Relaxed structures from a DFT study of C on P's site at the P core of the 90° Shockley partial in InP (F-43m)

They can include metastable forms and reference structures, such as a clean host or a free molecule. Learned potentials proposed many of the starting structures, and made any amorphous part.

The defect in the dipole's cell (CIn288P287, net moment 1 μB), relaxed in r2SCAN:
576
Lattice="20.4103 -20.5032 0.021 22.9027 20.5032 -0.0398 0 0 16.707" pbc="T T T"
P 11.417 -10.673 0.021
P 21.143 -7.261 0.002
In 8.952 -6.376 0.015
In 30.716 -6.41 0.006
P 8.855 -3.816 0.014
In 3.961 -2.983 0.003
In 18.937 -2.99 -0.001
P 19.357 -0.453 -0.007
In 8.181 0.423 0.042
P 36.877 2.934 -0.008
P 22.072 2.988 -0.01
In 17.377 3.903 -0.007
In 24.494 3.859 -0.014
P 17.437 6.444 0.002
P 24.6 6.416 -0.006
P 31.883 6.35 0.036
In 34.305 7.243 -0.009
In 19.831 7.282 -0.005
In 27.023 7.258 0
P 19.839 9.833 0.002
P 27.054 9.822 -0.006
In 15.033 10.635 0.027
In 22.235 10.692 -0.011
In 29.472 10.678 0.006
P 29.441 13.244 -0.016
P 22.18 13.251 -0.019
In 17.38 14.03 -0.011
In 24.585 14.101 -0.023
P 3.547 -0.441 0.054
In 31.864 3.766 0.106
P 14.999 13.179 0.081
In 14.553 0.607 0.186
In 33.16 -3.117 0.259
P 33.924 -0.636 0.892
In 12.033 0.609 1.484
P 35.997 -0.635 1.736
P 12.753 -3.723 1.934
In 12.673 -6.307 2.032
P 30.048 -0.505 2.002
In 25.398 0.437 1.987
In 40.847 0.445 2.035
P 11.423 3.051 2.014
In 6.753 3.903 2.031
In 13.783 3.964 2.048
In 9.063 7.294 2.029
P 20.826 16.643 2.048
In 23.214 17.508 2.044
P 22.848 20.057 2.041
P 17.625 -17.509 2.086
In 20.034 -16.648 2.092
P 19.913 -14.094 2.091
P 27.083 -14.058 2.068
In 15.029 -13.27 2.097
In 22.319 -13.238 2.089
P 15.038 -10.688 2.093
P 22.287 -10.683 2.087
P 29.447 -10.673 2.075
In 31.856 -9.884 2.083
In 10.215 -9.772 2.115
In 17.466 -9.825 2.094
In 24.688 -9.818 2.087
P 31.836 -7.351 2.088
P 17.522 -7.257 2.099
P 24.725 -7.265 2.085
P 10.232 -7.183 2.101
In 19.952 -6.406 2.092
In 27.129 -6.423 2.078
P 27.233 -3.866 2.075
P 5.22 -3.82 2.103
P 20.114 -3.845 2.095
In 29.635 -3.052 2.064
In 36.5 -3.149 2.091
In 22.549 -2.974 2.073
In 7.643 -2.926 2.139
In 15.281 -2.938 2.062
P 15.881 -0.439 2.12
P 22.95 -0.43 2.057
In 4.779 0.434 2.128
In 18.269 0.434 2.102
P 4.393 2.978 2.07
P 18.503 2.987 2.082
P 25.712 2.986 2.062
In 35.539 3.714 2.078
In 28.173 3.806 2.069
In 20.903 3.854 2.083
P 35.508 6.314 2.068
P 21.003 6.411 2.085
P 28.245 6.379 2.081
P 13.833 6.494 2.075
In 30.678 7.229 2.13
In 16.243 7.271 2.091
In 23.407 7.277 2.084
P 16.239 9.813 2.11
P 23.435 9.837 2.081
P 30.706 9.814 2.094
In 18.63 10.667 2.089
In 25.847 10.691 2.082
P 18.58 13.218 2.087
P 25.81 13.255 2.07
In 20.965 14.086 2.072
In 28.225 14.12 2.075
In 34.219 -6.54 2.218
P 33.033 2.876 2.247
P 7.239 -0.383 2.251
P 34.152 -4.004 2.394
In 32.353 0.4 2.642
P 12.32 -0.425 3.874
In 28.839 0.411 4.044
In 37.074 0.42 3.985
In 11.635 -2.899 4.09
P 26.448 -0.443 4.132
P 39.563 -0.438 4.052
P 14.918 2.991 4.122
P 36.848 2.967 4.147
P 7.881 3.107 4.142
In 39.286 3.835 4.128
In 10.267 3.958 4.115
P 10.255 6.492 4.12
P 24.431 16.647 4.138
In 19.627 17.523 4.129
P 21.229 -17.52 4.179
In 23.625 -16.655 4.181
P 16.276 -14.107 4.179
P 23.507 -14.104 4.178
In 18.696 -13.248 4.178
In 25.9 -13.243 4.172
P 11.422 -10.683 4.194
P 18.679 -10.687 4.177
P 25.855 -10.695 4.175
In 28.253 -9.864 4.17
In 13.836 -9.772 4.172
In 21.093 -9.83 4.176
P 21.146 -7.272 4.175
P 28.248 -7.326 4.175
P 13.864 -7.185 4.152
In 30.66 -6.582 4.186
In 16.316 -6.367 4.183
In 23.555 -6.404 4.173
In 9.028 -6.251 4.192
P 30.626 -4.062 4.174
P 37.693 -3.903 4.198
P 16.442 -3.801 4.191
P 23.698 -3.848 4.169
P 9.062 -3.64 4.196
In 3.933 -2.996 4.181
In 18.918 -2.971 4.18
In 26.109 -2.991 4.166
P 3.545 -0.45 4.174
P 19.353 -0.434 4.228
In 1.135 0.433 4.15
In 14.717 0.425 4.202
In 21.794 0.433 4.174
P 29.36 2.936 4.186
P 22.087 2.985 4.165
In 17.313 3.841 4.163
In 24.511 3.849 4.156
P 31.88 6.344 4.242
P 17.404 6.396 4.179
P 24.616 6.414 4.165
In 34.309 7.23 4.163
In 12.652 7.305 4.169
In 19.802 7.254 4.171
In 27.04 7.265 4.168
P 12.635 9.839 4.174
P 19.823 9.809 4.174
P 27.08 9.839 4.164
In 15.047 10.619 4.209
In 22.219 10.677 4.169
In 29.501 10.723 4.174
P 22.171 13.235 4.16
P 29.507 13.308 4.157
In 17.388 14.045 4.184
In 24.572 14.09 4.155
In 31.852 3.76 4.333
P 15.023 13.155 4.261
In 8.35 0.595 4.37
In 32.919 -3.134 4.479
P 32.255 -0.642 5.126
In 10.866 0.603 5.673
P 30.181 -0.641 5.96
P 36.121 -0.505 6.135
In 40.814 0.431 6.144
P 11.43 3.051 6.179
In 20.893 3.842 6.248
In 13.819 3.884 6.224
P 13.827 6.436 6.247
In 9.065 7.29 6.223
P 25.802 13.24 6.241
In 20.966 14.093 6.246
In 28.216 14.099 6.239
P 20.824 16.653 6.224
In 23.213 17.519 6.225
P 22.85 20.071 6.191
P 17.6 -17.519 6.26
In 20.017 -16.661 6.265
P 19.903 -14.104 6.269
P 27.084 -14.062 6.273
In 15.071 -13.226 6.268
In 22.311 -13.248 6.268
P 15.055 -10.657 6.257
P 22.279 -10.691 6.268
P 29.448 -10.672 6.263
In 31.852 -9.864 6.292
In 10.217 -9.776 6.281
In 17.482 -9.815 6.264
In 24.679 -9.826 6.262
P 17.534 -7.253 6.257
P 24.712 -7.275 6.266
P 31.838 -7.329 6.3
P 10.232 -7.185 6.277
In 19.962 -6.404 6.263
In 27.119 -6.45 6.275
In 12.672 -6.308 6.263
P 27.199 -3.898 6.27
P 5.201 -3.847 6.26
P 20.123 -3.847 6.26
P 12.743 -3.719 6.268
In 29.599 -3.137 6.287
In 36.495 -3.054 6.275
In 22.558 -2.982 6.271
In 7.615 -2.938 6.262
In 15.252 -2.918 6.299
P 7.017 -0.44 6.315
P 22.953 -0.439 6.264
In 4.636 0.434 6.288
In 18.126 0.436 6.305
In 25.369 0.449 6.255
P 4.385 2.986 6.254
P 18.482 2.98 6.254
P 25.693 2.996 6.257
In 28.14 3.831 6.257
In 35.634 3.836 6.279
In 6.756 3.896 6.258
P 20.998 6.402 6.257
P 28.236 6.397 6.266
P 35.557 6.399 6.254
In 16.228 7.254 6.27
In 23.404 7.265 6.251
In 30.664 7.255 6.307
P 16.236 9.798 6.297
P 23.432 9.826 6.253
P 30.701 9.833 6.269
In 18.629 10.651 6.265
In 25.844 10.677 6.25
P 18.588 13.202 6.264
In 34.231 -6.528 6.366
P 15.656 -0.377 6.416
P 33.218 2.932 6.433
P 34.179 -3.986 6.481
In 33.837 0.45 6.832
P 10.572 -0.444 8.049
In 29.158 0.384 8.239
In 37.355 0.398 8.169
In 25.896 -13.195 8.348
In 28.279 -9.801 8.349
P 13.895 -7.231 8.328
In 16.337 -6.398 8.35
P 16.486 -3.842 8.346
In 18.937 -2.99 8.35
In 11.275 -2.92 8.262
P 19.356 -0.453 8.346
P 39.746 -0.456 8.279
P 26.652 -0.437 8.269
In 1.113 0.428 8.349
In 21.768 0.44 8.332
P 29.398 2.942 8.325
P 36.877 2.933 8.347
P 7.934 2.99 8.325
P 22.071 2.989 8.342
P 14.99 3.116 8.336
In 10.29 3.914 8.28
In 17.376 3.903 8.346
In 24.493 3.86 8.342
In 39.289 3.85 8.324
P 24.599 6.417 8.346
P 10.253 6.455 8.305
In 34.305 7.244 8.346
In 12.648 7.284 8.336
In 19.83 7.283 8.347
P 27.053 9.822 8.346
In 22.234 10.692 8.342
P 29.44 13.244 8.337
P 22.18 13.251 8.336
In 17.382 14.028 8.349
In 24.585 14.102 8.33
P 24.453 16.66 8.312
In 19.622 17.489 8.322
P 21.221 -17.521 8.355
In 23.616 -16.653 8.36
P 16.281 -14.092 8.361
P 23.513 -14.096 8.356
In 18.701 -13.237 8.36
P 11.417 -10.673 8.375
P 18.679 -10.675 8.358
P 25.876 -10.65 8.351
In 13.843 -9.805 8.352
In 21.096 -9.82 8.357
P 21.145 -7.26 8.357
P 28.309 -7.255 8.365
In 8.952 -6.376 8.368
In 23.559 -6.395 8.358
In 30.718 -6.414 8.389
P 30.751 -3.855 8.447
P 37.675 -3.928 8.359
P 8.854 -3.816 8.367
P 23.734 -3.835 8.362
In 3.961 -2.983 8.357
In 26.165 -2.973 8.385
P 3.547 -0.441 8.409
In 8.181 0.423 8.396
P 17.436 6.444 8.357
P 31.883 6.35 8.392
In 27.022 7.258 8.353
P 12.631 9.824 8.361
P 19.839 9.833 8.355
In 15.034 10.632 8.385
In 29.472 10.678 8.359
P 15.001 13.174 8.438
In 14.553 0.607 8.539
In 31.867 3.766 8.472
In 33.165 -3.11 8.646
P 33.923 -0.626 9.26
In 12.034 0.608 9.837
P 35.999 -0.636 10.09
P 12.751 -3.723 10.286
P 17.626 -17.508 10.441
In 20.035 -16.647 10.446
P 19.915 -14.093 10.445
P 27.086 -14.052 10.422
In 22.321 -13.237 10.444
P 15.037 -10.688 10.446
P 22.291 -10.682 10.442
P 29.449 -10.663 10.433
In 17.465 -9.825 10.448
In 24.693 -9.816 10.446
P 24.727 -7.265 10.442
In 19.949 -6.406 10.445
In 12.672 -6.307 10.385
P 20.105 -3.845 10.449
In 22.536 -2.973 10.432
In 15.278 -2.939 10.413
P 30.075 -0.589 10.389
P 22.946 -0.429 10.411
In 25.395 0.437 10.351
In 40.848 0.446 10.391
P 4.395 2.981 10.424
P 11.423 3.05 10.369
P 18.503 2.986 10.435
P 25.71 2.988 10.417
In 35.536 3.713 10.434
In 28.169 3.812 10.428
In 6.755 3.908 10.386
In 20.902 3.855 10.435
In 13.784 3.961 10.405
P 35.508 6.314 10.422
P 21.003 6.411 10.438
P 28.243 6.384 10.434
P 13.836 6.489 10.437
In 9.065 7.304 10.386
In 16.245 7.272 10.447
In 23.406 7.278 10.437
P 23.435 9.838 10.434
P 30.705 9.816 10.448
In 18.632 10.665 10.444
In 25.847 10.693 10.433
P 18.581 13.216 10.446
P 25.811 13.256 10.423
In 20.965 14.086 10.428
In 28.226 14.121 10.428
P 20.833 16.642 10.409
In 23.22 17.509 10.4
P 22.85 20.059 10.396
In 15.028 -13.27 10.451
In 10.214 -9.772 10.468
In 31.841 -9.828 10.465
P 17.519 -7.257 10.452
P 31.805 -7.295 10.503
P 10.232 -7.182 10.454
In 27.128 -6.412 10.461
P 27.307 -3.867 10.462
P 5.221 -3.819 10.457
In 36.477 -3.152 10.467
In 7.643 -2.925 10.492
P 15.88 -0.441 10.471
In 4.78 0.437 10.482
In 18.267 0.434 10.455
In 30.677 7.231 10.484
P 16.241 9.813 10.468
In 34.203 -6.534 10.563
P 7.239 -0.382 10.605
P 33.035 2.869 10.605
In 29.78 -3.196 10.74
P 34.131 -4.007 10.777
In 32.343 0.394 11.029
P 12.32 -0.426 12.227
In 37.071 0.42 12.336
In 11.636 -2.899 12.444
P 39.561 -0.437 12.406
In 28.848 0.403 12.382
P 21.234 -17.514 12.533
In 23.631 -16.646 12.534
P 16.276 -14.107 12.532
P 23.518 -14.093 12.532
In 18.696 -13.248 12.532
In 25.911 -13.222 12.526
P 11.421 -10.684 12.547
P 18.678 -10.687 12.531
P 25.884 -10.67 12.528
In 13.834 -9.773 12.526
In 21.093 -9.831 12.53
In 28.282 -9.806 12.524
P 21.141 -7.273 12.528
P 28.316 -7.269 12.53
P 13.862 -7.186 12.505
In 16.314 -6.368 12.536
In 23.549 -6.405 12.525
In 9.029 -6.25 12.546
In 30.658 -6.219 12.54
P 16.434 -3.802 12.544
P 23.688 -3.85 12.52
P 9.063 -3.64 12.549
In 3.936 -2.994 12.535
In 18.908 -2.97 12.532
In 26.104 -3.011 12.511
P 26.45 -0.454 12.482
P 3.547 -0.448 12.528
In 1.137 0.438 12.504
In 21.79 0.435 12.527
P 29.358 2.934 12.537
P 14.922 2.986 12.475
P 22.085 2.987 12.518
P 36.849 2.967 12.5
P 7.882 3.109 12.496
In 17.315 3.841 12.517
In 39.285 3.835 12.482
In 24.508 3.852 12.508
In 10.268 3.961 12.468
P 17.407 6.395 12.533
P 24.615 6.416 12.518
P 10.257 6.495 12.474
In 34.308 7.229 12.517
In 12.65 7.316 12.522
In 19.804 7.253 12.526
In 27.037 7.272 12.52
P 12.635 9.849 12.528
P 19.826 9.808 12.529
P 27.079 9.844 12.517
In 22.221 10.677 12.523
In 29.501 10.725 12.527
P 22.173 13.235 12.515
P 29.507 13.309 12.51
In 17.377 14.042 12.538
In 24.574 14.091 12.509
P 24.436 16.648 12.493
In 19.626 17.525 12.483
C 30.671 -4.031 12.56
P 37.695 -3.906 12.554
P 19.35 -0.435 12.581
In 14.718 0.42 12.556
P 31.879 6.345 12.595
In 15.045 10.632 12.563
P 15.011 13.164 12.614
In 8.351 0.597 12.724
In 31.849 3.761 12.683
In 32.689 -3.27 12.809
P 32.235 -0.691 13.479
In 10.867 0.603 14.026
P 30.155 -0.69 14.288
In 29.682 -3.261 14.351
P 36.116 -0.5 14.486
In 40.813 0.431 14.498
P 11.431 3.051 14.532
P 22.85 20.073 14.544
P 17.601 -17.518 14.614
In 20.018 -16.66 14.618
P 19.904 -14.103 14.622
P 27.087 -14.056 14.626
In 15.068 -13.228 14.621
In 22.312 -13.248 14.62
P 15.053 -10.659 14.61
P 22.281 -10.691 14.62
P 29.452 -10.662 14.613
In 10.216 -9.775 14.634
In 17.48 -9.816 14.617
In 24.682 -9.827 14.61
In 31.839 -9.805 14.618
P 17.531 -7.254 14.611
P 24.709 -7.278 14.616
P 31.812 -7.27 14.598
P 10.232 -7.185 14.631
In 19.958 -6.405 14.615
In 27.112 -6.448 14.599
In 12.672 -6.308 14.617
P 27.239 -3.904 14.592
P 5.202 -3.847 14.614
P 20.111 -3.848 14.611
P 12.742 -3.72 14.623
In 36.455 -3.053 14.602
In 22.541 -2.98 14.613
In 7.616 -2.938 14.616
P 22.949 -0.439 14.614
In 4.638 0.437 14.642
In 25.366 0.45 14.593
P 4.387 2.99 14.608
P 18.483 2.979 14.608
P 25.691 2.998 14.607
In 20.894 3.841 14.603
In 28.136 3.841 14.599
In 35.629 3.83 14.63
In 6.758 3.902 14.611
In 13.82 3.881 14.574
P 13.831 6.431 14.592
P 20.999 6.401 14.612
P 28.233 6.405 14.616
P 35.555 6.396 14.606
In 9.068 7.301 14.573
In 16.229 7.257 14.622
In 23.405 7.265 14.605
P 16.238 9.801 14.648
P 23.433 9.826 14.608
P 30.701 9.834 14.623
In 18.63 10.651 14.618
In 25.845 10.678 14.605
P 18.588 13.201 14.615
P 25.803 13.24 14.595
In 20.965 14.094 14.598
In 28.216 14.099 14.593
P 20.827 16.653 14.575
In 23.215 17.521 14.578
In 34.214 -6.515 14.724
In 15.251 -2.919 14.655
P 7.018 -0.439 14.668
In 18.126 0.435 14.66
In 30.664 7.257 14.659
P 34.137 -3.975 14.784
P 15.656 -0.378 14.771
P 33.214 2.922 14.779
In 33.815 0.429 15.156
P 10.573 -0.444 16.403
In 29.148 0.396 16.513
In 37.35 0.399 16.518
In 11.276 -2.92 16.617
P 39.741 -0.455 16.631
P 26.647 -0.435 16.611
In 10.29 3.914 16.631
P 21.221 -17.521 16.708
In 23.616 -16.653 16.714
P 16.28 -14.092 16.714
P 23.513 -14.097 16.709
In 18.7 -13.237 16.713
In 25.896 -13.195 16.7
P 18.678 -10.675 16.71
P 25.877 -10.65 16.703
In 13.843 -9.805 16.706
In 21.095 -9.821 16.707
In 28.279 -9.802 16.698
P 28.309 -7.255 16.699
P 13.895 -7.232 16.682
In 16.337 -6.399 16.705
In 23.556 -6.396 16.704
P 37.665 -3.927 16.682
P 16.486 -3.842 16.702
P 23.726 -3.837 16.695
P 30.752 -3.849 16.651
In 26.151 -2.97 16.671
In 1.113 0.428 16.702
In 21.77 0.439 16.684
P 7.934 2.99 16.677
P 29.394 2.951 16.661
P 14.99 3.116 16.689
In 39.288 3.85 16.676
P 10.253 6.455 16.654
In 12.649 7.284 16.672
P 12.632 9.824 16.671
P 24.453 16.66 16.665
In 19.614 17.489 16.665
